Calculated properties

CaPdAl (space group Pbcm, orthorhombic); DFT (r2SCAN); formation energy: -0.76 eV per atom
K₂Tl₂PbCl₆ (space group C2/m, monoclinic); r2SCAN+rVV10; formation energy: -1.63 eV per atom
SrAcCoO₄ (space group Ama2, orthorhombic); r2SCAN+U; formation energy: -2.69 eV per atom
K₃CeBi₂S₆ (space group C2/m, monoclinic); r2SCAN+rVV10; formation energy: -1.35 eV per atom
RuSbTe (space group P21); DFT (r2SCAN); formation energy: -0.37 eV per atom
MnRh₂Ga₄ (space group P4/mmm, tetragonal); DFT (r2SCAN); formation energy: -0.51 eV per atom
CsBiSeS (space group R3m, rhombohedral); r2SCAN+rVV10; formation energy: -0.91 eV per atom
Ca2Ni4SnSi (space group P-3m1); DFT (r2SCAN); formation energy: -0.38 eV per atom
Y₈Si₃AsTe₃ (space group R3̄m, rhombohedral); r2SCAN+rVV10; formation energy: -1.25 eV per atom
CrFeSi₂ (space group P2₁, monoclinic); DFT (r2SCAN); formation energy: -0.21 eV per atom
LaAgSe₂ (space group Pm, monoclinic); r2SCAN+rVV10; formation energy: -1.42 eV per atom
Ca5Ni15B4 (space group P63/mmc); DFT (r2SCAN); formation energy: -0.30 eV per atom
Tb₂Mn₃Si₅ (space group P4/mnc, tetragonal); DFT (r2SCAN); formation energy: -0.59 eV per atom
C₁₂H₁₈ (space group R3̄, rhombohedral); r2SCAN+rVV10; formation energy: -0.13 eV per atom
CuAl3 (space group P42/n); DFT (r2SCAN); formation energy: -0.09 eV per atom
CaBi2ZrO6 (space group R3); DFT (r2SCAN); formation energy: -2.39 eV per atom
C16H16Cl2GaNO3 (space group P-1); r2SCAN+rVV10; formation energy: -0.23 eV per atom
K2ZnCl2F2 (space group I4/mmm); DFT (r2SCAN); formation energy: -2.40 eV per atom
Cr₄ZnAlC₂ (space group P6̄m2, hexagonal); DFT (r2SCAN); formation energy: -0.05 eV per atom
AuSc6Se3S2 (space group C2/m); DFT (r2SCAN); formation energy: -1.75 eV per atom
La₂InSn₈ (space group P4/mmm, tetragonal); DFT (r2SCAN); formation energy: -0.34 eV per atom
Pb₅Bi₂Se₂S₆ (space group P3̄m1, trigonal); r2SCAN+rVV10; formation energy: -0.59 eV per atom
Nb₆NiRu (space group Pm3̄, cubic); DFT (r2SCAN); formation energy: -0.15 eV per atom
TiCrB₄ (space group Immm, orthorhombic); DFT (r2SCAN); formation energy: -0.71 eV per atom
Ba₂Sr₃InGa₅ (space group P6̄m2, hexagonal); DFT (r2SCAN); formation energy: -0.50 eV per atom
Cu2FeGaO4 (space group P-3m1); r2SCAN+U; formation energy: -1.42 eV per atom
ThCo2P2 (space group P4/nmm); DFT (r2SCAN); formation energy: -1.04 eV per atom
HfPd₈Al₂ (space group Immm, orthorhombic); DFT (r2SCAN); formation energy: -0.73 eV per atom
Ca₂YAgAu₂In₃ (space group Amm2, orthorhombic); DFT (r2SCAN); formation energy: -0.69 eV per atom
ZrN (space group P63/mmc); DFT (r2SCAN); formation energy: -1.89 eV per atom; vs experiment: ZrN (Fm-3m): formation enthalpy = -87 kcal/mol (298 K)
Y₂SiTe (space group R3̄m, rhombohedral); r2SCAN+rVV10; formation energy: -1.31 eV per atom
BaSr₂TeO₆ (space group R3̄, rhombohedral); DFT (r2SCAN); formation energy: -2.46 eV per atom